Simulation summary

| Formula | Symmetry | System | Functional | Remark | Binding energy of interstitial O to the vacancy (positive if they attract, without zero-point energy) [eV] | Binding energy of interstitial O to the vacancy (positive if they attract, with zero-point energy from r2SCAN) [eV] |
|---|---|---|---|---|---|---|
| zirconium carbide (ZrC) | Fm-3m | oxygen trapped by the zirconium vacancy, O next to 5 Zr, host C displaced off the lattice sites | PBEsol on rescaled r2SCAN geometries | not checked against measurements; the lone vacancy reconstructs, with host C displaced off the lattice sites | 4.34 | 4.33 |